Calculated properties

With r2SCAN+D4, we obtain for monoclinic ordered Mg<sub>0.2</sub>Cd<sub>0.8</sub>Se (space group Cm) a harmonic mean of the directional hole effective masses of 0.344 m_0.

Calculations on the CeRu2P2 (100) surface (space group I4/mmm, no. 139) (6.0 Å slab) with DFT (r2SCAN) (remark: doubtful: the cell's symmetry or starting geometry may have kept it from a lower structure) yield a DOS near E<sub>F</sub> (about ±0.2 eV) of 1.307 states/eV per atom.

Calculations on a trigonal ordered Sr<sub>0.5</sub>Ca<sub>0.5</sub>AgAs(11-20) slab (space group P-3m1) (6.7 Å film) with DFT (r2SCAN) yield a mean nearest-neighbor separation of 2.789 angstrom, a film thickness measured between the outermost atomic centers of 4.907 angstrom and a minimum atomic pair distance r<sub>min</sub> of 2.606 angstrom.

With AM05, we obtain for neutral interstitial H (H<sub>i</sub>) in trigonal VNbCSn (space group P-3m1) (32-atom cell) a DOS near E<sub>F</sub> (about ±0.4 eV) of 0.623 states/eV per atom.

With rev-vdW-DF2, we obtain for monoclinic Nb<sub>6</sub>SnWS<sub>16</sub> (space group Pm) an atomic volume of 19.7 Å^3/atom.

With PBEsol+SOC, we obtain for an orthorhombic UPO<sub>4</sub>Cl(001) slab (space group Cmcm) (3.5 Å film) (remark: doubtful: differences from other cells or methods may come from unequal k-meshes, smearings or other settings) a maximum local spin moment of 1.612 μB and a maximum magnitude of the site-projected orbital moment of 2.531 μB.

Calculations on a rhombohedral SrTiF<sub>6</sub>(11-20) slab (space group R-3m) (14.3 Å film) with SOGGA yield a VBM depth below vacuum of 9.16 eV.

With DFT (r2SCAN), we obtain for a Se dopant on a P site (Se<sub>P</sub>) in triclinic La<sub>6</sub>AsP<sub>2</sub>Te<sub>3</sub> (space group P-1) (1 in 8) a unit cell dimension a of 4.402 angstrom, a unit cell dimension b of 9.022 angstrom, a c-axis length of 10.04 angstrom, an average bond length at the dopant site (6 nearest neighbors) of 3.083 angstrom and a lattice volume change on a per-atom basis of 0.154 %.

Calculations on monoclinic Mn<sub>2</sub>CoPd<sub>3</sub>Ni<sub>9</sub> (space group Cm) with DFT (PBEsol) yield a DOS near E<sub>F</sub> (about ±0.4 eV) of 1.434 states/eV per atom, a spin polarization around the Fermi energy of -29.91 %, a maximum local spin moment of 2.870 μB and a ΔE<sub>mix</sub> vs. R3m CoPdNi<sub>3</sub> and R3m MnPdNi<sub>3</sub> of -10.94 meV/atom.

Calculations on an Au dopant on an Ag site (Au<sub>Ag</sub>) in monoclinic Ag<sub>4</sub>Al (space group C2/m) (1 in 24) with mBEEF (remark: doubtful: it includes the strain energy of another functional's geometry) yield an energy of substitution of -0.43 eV.

Calculations on a neutral P vacancy (next to 3 Al and 1 Ga) in GaAl2N2P (space group P1) (24-atom cell, from the pure elements) with DFT (LDA) (remark: doubtful: it includes the strain energy of another functional's geometry) yield an E<sub>f</sub> of 2.12 eV.

Calculations on a tetragonal CaZrP(100) slab (space group P4/nmm) (10.3 Å film) with hybrid DFT (HSE06) yield a DOS near E<sub>F</sub> (about ±0.2 eV) of 0.458 states/eV per atom.

Calculations on a vanadium dopant on an Al site in NiAs-type AlAs (1 in 36) with DFT (PBEsol) yield an energy of substitution of 0.26 eV.

With GLLB-SC, we obtain for a two-dimensional structure of monoclinic ordered WS<sub>1.5</sub>Se<sub>0.5</sub> (space group P2<sub>1</sub>/m) (1 layer) a calculated band gap E<sub>g</sub> of 2.43 eV.

With r2SCAN+rVV10, we obtain for Cr substituting for V in scheelite-type ScVO4 (space group I41/a) (1 in 4) a cell spin magnetic moment of 1 μB and a maximum local spin moment of 0.838 μB.

Calculations on neutral interstitial O (O<sub>i</sub>) in tetragonal ZrPd<sub>12</sub>Bi<sub>3</sub> (space group P4/mmm) (32-atom cell) with DFT (r2SCAN) yield a largest displacement of a host atom of 0.337 angstrom.

With DFT (PBEsol), we obtain for an O dopant on a Cl site (O<sub>Cl</sub>) (4-fold site) in orthorhombic KCdCl<sub>3</sub> (space group Imma) (1 in 18) an energy of substitution of 2.22 eV.

Calculations on monoclinic Sr<sub>4</sub>CuPd<sub>3</sub> (space group Pm) with DFT (r2SCAN) yield a DOS near E<sub>F</sub> (about ±0.4 eV) of 0.558 states/eV per atom.

With rVV10, we obtain for monoclinic InSb<sub>3</sub>S<sub>6</sub> (space group P2<sub>1</sub>/m) an atomic volume of 26.0 Å^3/atom.

Calculations on a monoclinic NdP<sub>5</sub>(001) slab (space group P2<sub>1</sub>/m) (10.4 Å film) with PBEsol+SOC yield a maximum local spin moment of 3.048 μB and a maximum magnitude of the site-projected orbital moment of 2.013 μB.

Calculations on tetragonal SrAu<sub>2</sub>Ge<sub>2</sub> (space group P4/nmm) with DFT (PBEsol) (remark: without LO-TO splitting) yield an ω<sub>max</sub>(Γ) of 208 1/cm.

Calculations on a tetragonal K<sub>2</sub>MgH<sub>4</sub>(001) slab (space group I4/mmm) (13.4 Å film) with DFT (r2SCAN) yield a VBM depth below vacuum of 3.80 eV.

With WC, we obtain for a (110)-oriented film of Ta<sub>2</sub>W (about 9 Å thick ({611} on the underlying cubic axes), with Mo for the outermost W) a DOS near E<sub>F</sub> (about ±0.2 eV) of 1.038 states/eV per atom.

With MN15, we obtain for S substituting for O in H2Cu3O2F4 (space group P21/c) (1 in 8) (remark: not the ground state; doubtful) a calculated widest DOS gap near the Fermi level E<sub>F</sub> of 4.904 eV, a calculated energy gap between occupied and unoccupied states of 4.904 eV, a cell spin magnetic moment of 10 μB and a maximum local spin moment of 0.786 μB.

With DFT (r2SCAN), we obtain for a neutral vacancy on the C sublattice (V<sub>C</sub>) in tetragonal Ti<sub>2</sub>NbCN<sub>2</sub> (space group I4/mmm) (30-atom cell) a DOS near E<sub>F</sub> (about ±0.4 eV) of 0.394 states/eV per atom.

Calculations on a (010) film of RuIrCo3 (about 7 Å thick (on the ordered crystal's own axes), with Mn for the outermost Co) with hybrid DFT (HSE06) yield a DOS near E<sub>F</sub> (about ±0.2 eV) of 0.459 states/eV per atom, a spin polarization around the Fermi energy of -0.74 % and a maximum local spin moment of 4.201 μB.

Calculations on rhombohedral WTi<sub>2</sub>VC<sub>4</sub> (space group R3m) with SOGGA yield a DOS near E<sub>F</sub> (about ±0.2 eV) of 0.424 states/eV per atom.

With hybrid DFT (HSE06), we obtain for a hexagonal Ta<sub>2</sub>MoN<sub>3</sub>(10-11) slab (space group P-62m) (9.7 Å film) a DOS near E<sub>F</sub> (about ±0.2 eV) of 0.236 states/eV per atom.

Calculations on Pt substituting for Cu in AgCuHgGeS4 (space group I-4) (1 in 4) with DFT (r2SCAN) (remark: doubtful) yield a cell spin magnetic moment of 0.266 μB and a maximum local spin moment of 0.107 μB.

With MACE-MPA-0+D3(BJ) (machine-learned potential), we obtain for orthorhombic In<sub>3</sub>Ga<sub>3</sub>P<sub>2</sub>As<sub>4</sub> (space group C222) a Voigt–Reuss–Hill shear modulus of 28.03 GPa, a VRH-averaged elastic modulus E of 73.77 GPa, a highest Gamma-point phonon wavenumber of the calculated cell of 329.9 1/cm, a Poisson's ratio ν<sub>H</sub> in the Hill approximation of 0.316, a Vickers hardness H<sub>V</sub> from an empirical formula of 4.232 GPa and an aggregate compressional wave velocity V<sub>P</sub> of 4.521 km/s.

With DFT (r2SCAN), we obtain for hexagonal Y<sub>2</sub>Ni<sub>3</sub>Cu (space group P6<sub>3</sub>/mmc) a DOS near E<sub>F</sub> (about ±0.4 eV) of 0.571 states/eV per atom.

Calculations on a two-dimensional structure of monoclinic BiTeSe<sub>4</sub> (space group P2/m) (4 layers) with r2SCAN+D3(BJ) yield a mean nearest-neighbor separation of 2.811 angstrom, a vertical distance between the top and bottom atoms of 21.75 angstrom and an average interlayer distance d of 6.115 angstrom.